Task: estimate the r2SCAN+rVV10 result for single Cs atom on S-deficient freestanding monolayer 1T-TiS₂, one S atom removed from the top surface (TS for passing through the sheet) (remark: the spin state depends on the k-mesh).
Answer: local magnetic moment on the Cs atom from Hirshfeld partitioning 0.01 Bohr magnetons and total magnetic moment 2 Bohr magnetons

Q: What does PBEsol give for the band of the symmetric N-C stretch of CH2 bonded to C and N (mixed with the C-C stretch of CH3 bonded to C; rock of CH3 bonded to C; the higher in wavenumber of 2 such; one mode per cell) at the reacting site after the step Si-H* + Hf(NEt2)4 → Si-Hf(NEt2)3* + HNEt2 on 2×1-reconstructed (100) face of silicon with one hydrogen atom chemisorbed on every dimer atom (cell covering 1.2 square nanometres) (remark: not checked against measurements; the product may have lower forms; rough, from few k-points)?
A: The IR intensity per cell summed over both in-plane directions is 49 km/mol.

Task: estimate the r2SCAN result for a Ga atom (bonded to 5 O at 1.84 to 2.09 Å) in a-Ga₂O₃ (pristine, quenched model 6) (remark: such values missed their lab check; a learned potential made the glass).
Answer: C_Q(⁷¹Ga) 8.9 MHz and asymmetry parameter η of the electric field gradient tensor 0.81

Task: estimate the r2SCAN+rVV10 result for polar orthorhombic HfO₂ (space group 29) with cation-site Lu at 6.25% and compensating O vacancies on 1.56% of the O sublattice ((001) film, -2% biaxial strain, Hf₃₀Lu₂O₆₃ SQS cell, homogeneous polarization switching via Pbcm with O crossing the cation planes) (remark: this method missed its lab check; real films switch at far lower fields).
Answer: theoretical intrinsic coercivity from the steepest slope of the polarization-reversal path, forward 21.0 MV/cm and intrinsic switching field from the maximum slope of the energy path, backward 20.5 MV/cm

Q: What does optB88-vdW//rev-vdW-DF2 give for a single H atom bound to the Al/Rh-terminated RhAl(110) slab already bearing 7.9 P adatoms per nm² (1.01 nm² of surface per periodic cell) (remark: the same calculation in rev-vdW-DF2 missed its lab check on clean surfaces; the surface itself rearranges; the layer rearranges into a lower form than its reference; the search may have missed a lower arrangement of the layer)?
A: The formation energy relative to H₂(g) is 0.03 eV and the change in adsorption energy relative to the clean surface (positive = weaker binding) is 0.46 eV.

Task: estimate the optB86b-vdW result for a bilayer of GaSe-type Ga2SeTe (Se-Ga-Ga-Te from the bottom) in AbbA CaaC stacking (sites lettered from the bottom, anions in capitals) (remark: not checked against measurements; sensitive to the choice of valence shells).
Answer: stacking energy relative to AbbA BccB 7.07 meV per unit cell and interlayer spacing d (between the facing atomic planes) 3.328 Å

Q: What does ωB97X-D3(BJ) give for the SiH(CH₃)(NH₂)₂ + NH₃ → SiH(NH₂)₃ + CH₄ protolysis transition state in the gas phase (on the singlet potential energy surface)?
A: The imaginary frequency ν‡ (absolute value) is 1327 cm⁻¹, the length of the extra silicon-hydrogen bond connecting the two reaction partners is 1.92 Å, the Mayer bond order of the additional Si–H bond between the two reactants is 0.14 and the Hirshfeld fragment charge (first reactant) is -0.18 e.

Task: estimate the PBE0-D3(BJ)//ωB97X-D3(BJ) result for the gas-phase dissociative electron attachment e⁻ + Y(vinyl)3 → Y(vinyl)2⁻ + C2H3 (remark: not checked against measurements).
Answer: thermodynamic threshold energy at 0 K 2.76 eV

Task: estimate the ωB97M-V//ωB97X-D3(BJ) result for the gas-phase adduct of B(CH₃)₃ with N₂H₄ preceding protonolysis to B(CH₃)₂(NHNH₂) and CH₄ (spin multiplicity 1) (remark: not checked against measurements).
Answer: enthalpy at 298 K with respect to the infinitely separated reactants -72.9 kJ mol⁻¹

Task: estimate the ωB97M-V/SMD//B3LYP-D4 result for the second transition state in the aqueous cleavage of the Si-H bond of SiH(OH)2-H by F⁻ (3 further explicit waters, etchant at 1 mol/L, associative path; at this point: Si-H breaks).
Answer: Wiberg bond order (WBO) of the silicon–hydrogen bond to the leaving group 0.18, IAO partial charge of the central Si 1.66 e and IAO atomic charge on the departing H atom -0.51 e

Task: estimate the PBEsol result for polar orthorhombic HfO₂ (space group 29) with cation-site Gd at 12.5% and compensating O vacancies on 3.12% of the O sublattice ((001) film with ε_xx = ε_yy = +2% in the film plane, one Hf₂₈Gd₄O₆₂ SQS supercell, homogeneous reversal, former spacer layers carrying the polarization afterwards and former polar layers acting as spacers) (remark: not checked against measurements).
Answer: barrier height for polarization switching 39.2 meV per formula unit, energy of the polarization-reversed state with respect to the starting state, for a fixed dopant arrangement 30.1 meV per formula unit and spontaneous polarization P_s (half the switched charge along c) 34.1 μC/cm²

Q: What does r2SCAN give for Sn solute in NbAl₃ (I4/mmm, no. 139) (chemical-potential range limited by precipitation of the pure elements or by vacancies forming spontaneously, without other compounds as competing phases) (remark: this method missed its lab check)?
A: The activation energy for Al-vacancy-mediated diffusion at equilibrium under Nb-rich conditions, referenced to the most stable site is 2.49 eV and the activation energy for Al-vacancy-mediated diffusion at equilibrium under Al-rich conditions, referenced to the most stable site is 3.13 eV.